DFT results

formula	space group	method	result
SrLaPt	Pmmn	r2SCAN+rVV10	average Bader charge of Sr 0.97 e; average Bader charge of La 1.21 e; average Bader charge of Pt -2.18 e
C16H14Cu2I2N4S2	P21/c	r2SCAN+rVV10	average Bader charge of Cu 0.49 e; average Bader charge of C 0.24 e; average Bader charge of N -1.29 e; average Bader charge of H 0.08 e; average Bader charge of S 0.11 e; average Bader charge of I -0.46 e
Rh6Be5As	Cmmm	r2SCAN	average Bader charge of Rh -1.34 e; average Bader charge of Be 1.57 e; average Bader charge of As 0.19 e
BaSrCa2Pt	P4/mmm	r2SCAN	average Bader charge of Ba 0.84 e; average Bader charge of Sr -0.15 e; average Bader charge of Ca 1.00 e; average Bader charge of Pt -2.69 e
C4H8Cd3N6O10S2	P21/c	r2SCAN+rVV10	average Bader charge of Cd 1.38 e; average Bader charge of C 1.10 e; average Bader charge of O -1.38 e; average Bader charge of N -1.00 e; average Bader charge of H 0.39 e; average Bader charge of S 4.06 e
TiPdIn	P63/mmc	r2SCAN	average Bader charge of Ti 1.17 e; average Bader charge of Pd -1.16 e; average Bader charge of In -0.01 e
NiSe4	P21/c	r2SCAN+rVV10	average Bader charge of Ni 0.49 e; average Bader charge of Se -0.12 e
Ca2CdP2	Cmc21	r2SCAN	average Bader charge of Ca 1.44 e; average Bader charge of Cd 0.34 e; average Bader charge of P -1.61 e
RbLiThTe3	Cmcm	r2SCAN+rVV10	average Bader charge of Rb 0.81 e; average Bader charge of Li 0.87 e; average Bader charge of Th 2.06 e; average Bader charge of Te -1.24 e
CoNiCu	P3m1	r2SCAN	average Bader charge of Co 0.11 e; average Bader charge of Ni -0.08 e; average Bader charge of Cu -0.03 e
Ca2CuRh3O8	Cm	r2SCAN+U	average Bader charge of Ca 1.59 e; average Bader charge of Cu 1.04 e; average Bader charge of Rh 1.44 e; average Bader charge of O -1.07 e
Ta3RuRh2	P4/mmm	r2SCAN	average Bader charge of Ta 1.13 e; average Bader charge of Ru -1.15 e; average Bader charge of Rh -1.12 e
CoRu	Pmma	r2SCAN	average Bader charge of Co 0.15 e; average Bader charge of Ru -0.15 e
CoInCrS3	P21/m	r2SCAN	average Bader charge of Co 0.70 e; average Bader charge of In 0.74 e; average Bader charge of Cr 1.37 e; average Bader charge of S -0.94 e
La2Ag	P4/mmm	r2SCAN	average Bader charge of La 0.67 e; average Bader charge of Ag -1.34 e
HfTa2Rh5	Pbam	r2SCAN	average Bader charge of Hf 1.69 e; average Bader charge of Ta 1.43 e; average Bader charge of Rh -0.91 e